| Compound | Space group | Functional | Result |
|---|---|---|---|
| ClPZn2 | No. 122 | r2SCAN+rVV10 | density ρ 3.80 g/cm^3; signed distance to the hull of all other phases (positive above) 23 meV per atom; cohesive energy (E_coh) 2.73 eV/atom |
| Li4Sb | No. 87 | r2SCAN+rVV10 | density ρ 2.77 g/cm^3; signed distance to the hull of all other phases (positive above) 93 meV per atom; cohesive energy (E_coh) 2.35 eV/atom; DOS at E_F 0.27 per eV per atom |
| S16Ta24Tl3 | No. 3 | r2SCAN meta-GGA | density ρ 10.59 g/cm^3; signed distance to the hull of all other phases (positive above) 35 meV per atom; cohesive energy (E_coh) 6.47 eV/atom; DOS at E_F 0.29 per eV per atom |
| BeK2Se4Sn | No. 121 | DFT (PBEsol) | density ρ 4.26 g/cm^3; signed distance to the hull of all other phases (positive above) 32 meV per atom |
| BaMnO8P2 | No. 12 | r2SCAN+U | density ρ 4.05 g/cm^3; signed distance to the hull of all other phases (positive above) -35 meV per atom |
| AsGaO3 | No. 148 | r2SCAN+rVV10 | density ρ 4.90 g/cm^3; signed distance to the hull of all other phases (positive above) 28 meV per atom; cohesive energy (E_coh) 4.62 eV/atom |
| HfO4Pb2 | No. 135 | r2SCAN meta-GGA | density ρ 8.63 g/cm^3; signed distance to the hull of all other phases (positive above) 16 meV per atom; cohesive energy (E_coh) 5.66 eV/atom |
| ordered Mg0.9375Zn0.0625S | No. 35 | r2SCAN meta-GGA | density ρ 2.18 g/cm^3; signed distance to the hull of all other phases (positive above) 32 meV per atom; cohesive energy (E_coh) 3.93 eV/atom |
| Al6Zr20N15 | Amm2 | DFT (PBEsol) | density ρ 6.43 g/cm^3; signed distance to the hull of all other phases (positive above) 80 meV per atom; DOS at E_F 0.35 per eV per atom |
| Zr5Cd2PbB8 | P3m1 | r2SCAN meta-GGA | density ρ 7.49 g/cm^3; signed distance to the hull of all other phases (positive above) 54 meV per atom; cohesive energy (E_coh) 5.98 eV/atom; DOS at E_F 0.28 per eV per atom |
| RbNbTe2 | P63/mmc | r2SCAN+rVV10 | density ρ 6.17 g/cm^3; signed distance to the hull of all other phases (positive above) 83 meV per atom; cohesive energy (E_coh) 3.91 eV/atom |
| ClNaO5TiY2 | No. 129 | r2SCAN+rVV10 | density ρ 4.36 g/cm^3; signed distance to the hull of all other phases (positive above) 108 meV per atom; cohesive energy (E_coh) 6.39 eV/atom |
| Zr6Ta5C10O2 | P-3m1 | r2SCAN meta-GGA | density ρ 9.58 g/cm^3; signed distance to the hull of all other phases (positive above) 49 meV per atom; cohesive energy (E_coh) 7.99 eV/atom; DOS at E_F 0.24 per eV per atom |
| ordered Ta0.5Nb0.5Re | No. 225 | r2SCAN meta-GGA | density ρ 16.55 g/cm^3; signed distance to the hull of all other phases (positive above) 1 meV per atom; cohesive energy (E_coh) 7.80 eV/atom; DOS at E_F 0.23 per eV per atom |
| AuGaHf | No. 186 | r2SCAN meta-GGA | density ρ 13.52 g/cm^3; signed distance to the hull of all other phases (positive above) -38 meV per atom; cohesive energy (E_coh) 4.79 eV/atom; DOS at E_F 0.25 per eV per atom |
| CdNSc2Y | No. 123 | r2SCAN meta-GGA | density ρ 5.25 g/cm^3; cohesive energy (E_coh) 4.66 eV/atom; DOS at E_F 0.386 per eV per atom |